[rigid-ion Morse (force field)] Mg3ZnO4 [Pm-3m, no. 221], +2% (001) biaxial strain: elastic strain energy = 7.049 meV/atom, mean in-plane stress (negative in compression) = 5.683 GPa
[PET-OMat-S (machine-learned potential)] PtAg [P-6m2], +0.75% uniaxial strain along [0001]: elastic strain energy = 0.527 meV/atom, σ (uniaxial, tension positive) = 1.419 GPa
[PBE+D3(BJ)] InGa7Se4S4 [Cm], +1% uniaxial strain along [010]: elastic strain energy = 0.512 meV/atom, σ (uniaxial, tension positive) = 0.845 GPa
[PBE] Zn2CdGa2GeO8 [Cm, no. 8], under uniaxial strain of -1.5% in the [010] direction, other dimensions fixed: elastic strain energy = 2.081 meV/atom, σ (uniaxial, tension positive) = -3.469 GPa
[LDA] ScGaO3 [P63/mmc, no. 194], -1.2% (11-20) biaxial strain: elastic strain energy = 2.945 meV/atom, mean in-plane stress (negative in compression) = -3.645 GPa
[EAM (force field)] FeCoPd [P3m1], -1% uniaxial strain along [0001]: elastic strain energy = 0.873 meV/atom, σ (uniaxial, tension positive) = -2.194 GPa
[Stillinger-Weber (force field)] Zn3SSeTe [P3m1, no. 156], +1.5% (11-20) biaxial strain: elastic strain energy = 4.708 meV/atom, mean in-plane stress (negative in compression) = 2.059 GPa
[PBE] Sr2TiSnO6 [Fm-3m, no. 225], -0.5% (110) biaxial strain: elastic strain energy = 0.705 meV/atom, mean in-plane stress (negative in compression) = -1.594 GPa
[rVV10] Sc2Ge2Te5 [P-3m1, no. 164], (0001) in-plane biaxial strain of -3%, no out-of-plane cell relaxation: elastic strain energy = 17.10 meV/atom, mean in-plane stress (negative in compression) = -3.279 GPa
[PET-OMAD-S (machine-learned potential)] TaNbN2 [P-6m2], +1% uniaxial strain along [0001]: elastic strain energy = 2.194 meV/atom, σ (uniaxial, tension positive) = 6.380 GPa
[GFN1-xTB (tight binding)] Ti7NbC4 [R3m, no. 160], -2.4% (10-10) biaxial strain: elastic strain energy = 14.29 meV/atom, mean in-plane stress (negative in compression) = -8.796 GPa
[PBE+D3(BJ)] PbZnSSe [P3m1], -1.5% uniaxial strain along [1-100]: elastic strain energy = 1.217 meV/atom, σ (uniaxial, tension positive) = -0.953 GPa